First-principles data

compound, space group, method, result
NbFeRuAl, F-43m, r²SCAN, mean Bader basin volume (Nb) 12.6 Å³; mean Bader basin volume (Fe) 14.7 Å³; mean Bader basin volume (Ru) 21.4 Å³; mean Bader basin volume (Al) 6.3 Å³
Lu₁₁Y₅O₂₄, C2, r²SCAN, mean Bader basin volume (Lu) 12.4 Å³; mean Bader basin volume (Y) 12.7 Å³; mean Bader basin volume (O) 15.4 Å³
Ti₃VIn₂C₂, P3m1, r²SCAN, mean Bader basin volume (Ti) 10.1 Å³; mean Bader basin volume (V) 10.4 Å³; mean Bader basin volume (In) 24.9 Å³; mean Bader basin volume (C) 13.1 Å³
K₂Tl₃Cl₅, C2/m, r²SCAN+rVV10, mean Bader basin volume (K) 21.7 Å³; mean Bader basin volume (Tl) 32.0 Å³; mean Bader basin volume (Cl) 33.9 Å³
Hf₂GaBi₃, P-4m2, r²SCAN, mean Bader basin volume (Hf) 16.7 Å³; mean Bader basin volume (Ga) 20.1 Å³; mean Bader basin volume (Bi) 30.3 Å³
Ta2NbFe9, R-3m, r²SCAN, mean Bader basin volume (Ta) 14.9 Å³; mean Bader basin volume (Nb) 15.4 Å³; mean Bader basin volume (Fe) 12.5 Å³
Ba₃Ag₃Zn, C2/m, r²SCAN, mean Bader basin volume (Ba) 32.6 Å³; mean Bader basin volume (Ag) 36.2 Å³; mean Bader basin volume (Zn) 26.1 Å³
NaLiGe2Cl6, R3, r²SCAN+rVV10, mean Bader basin volume (Na) 8.8 Å³; mean Bader basin volume (Li) 3.8 Å³; mean Bader basin volume (Ge) 20.8 Å³; mean Bader basin volume (Cl) 33.0 Å³
Gd₃Ni₈Al, P6₃/mmc, r²SCAN, mean Bader basin volume (Gd) 16.4 Å³; mean Bader basin volume (Ni) 14.7 Å³; mean Bader basin volume (Al) 9.6 Å³
TiVZn₄, P4/mmm, r²SCAN, mean Bader basin volume (Ti) 11.9 Å³; mean Bader basin volume (V) 12.3 Å³; mean Bader basin volume (Zn) 15.3 Å³
Cs₂ZnF₄, I4/mmm, r²SCAN, mean Bader basin volume (Cs) 33.1 Å³; mean Bader basin volume (Zn) 8.8 Å³; mean Bader basin volume (F) 14.2 Å³
CuFe(PO4)2, P1, r²SCAN+U, mean Bader basin volume (Cu) 9.5 Å³; mean Bader basin volume (Fe) 7.4 Å³; mean Bader basin volume (P) 2.8 Å³; mean Bader basin volume (O) 14.7 Å³